According to PBEsol (partly with r²SCAN force constants) + T-matrix and Boltzmann transport, a zinc atom occupying a gallium lattice site in corundum-type gallium oxide (charge +1, 2 unpaired electrons, no free-carrier scattering, averaged over directions) (remark: the same calculation in r2SCAN missed its lab check on dopants that give free carriers; the defect's scattering is probably a little low; leaves out scattering by the defect's spin or reorientation; the change in the bonds probably reaches beyond the atoms calculated; sensitive to a small gap between the defect's levels) has a threshold defect concentration (lowering the lattice thermal conductivity at 300 K by 10%) of 1.4e+20 cm⁻³. According to r²SCAN + T-matrix and Boltzmann transport, an iron atom occupying an aluminum lattice site in zincblende aluminum phosphide (space group No. 216) (neutral, 5 unpaired electrons) (remark: this method missed its lab check; leaves out scattering by the defect's spin or reorientation) has a threshold defect concentration (lowering the lattice thermal conductivity at 300 K by 10%) of 1.3e+19 cm⁻³ and a threshold defect concentration (lowering the lattice thermal conductivity at 300 K by 50%) of 1.8e+20 cm⁻³. At the PBEsol (partly with r²SCAN force constants) + T-matrix and Boltzmann transport level, a tin atom occupying a tellurium lattice site in cubic zinc telluride (charge -2, no free-carrier scattering) (remark: the same calculation in r2SCAN missed its lab check on dopants that give free carriers; the defect's scattering is probably a little low; the change in the bonds probably reaches beyond the atoms calculated) shows a threshold defect concentration (lowering the lattice thermal conductivity at 300 K by 10%) of 2e+19 cm⁻³ and a threshold defect concentration (lowering the lattice thermal conductivity at 300 K by 50%) of 2.8e+20 cm⁻³. At the r²SCAN + T-matrix and Boltzmann transport level, a chlorine atom occupying a carbon lattice site in beta-silicon carbide (charge +2, 1 unpaired electron, no free-carrier scattering) (remark: this method missed its lab check on dopants that give free carriers; the defect's scattering is probably a little low; leaves out scattering by the defect's spin or reorientation; may not be converged in the phonon mesh) shows a threshold defect concentration (lowering the lattice thermal conductivity at 300 K by 10%) of 3.8e+18 cm⁻³ and a threshold defect concentration (lowering the lattice thermal conductivity at 300 K by 50%) of 8.6e+19 cm⁻³.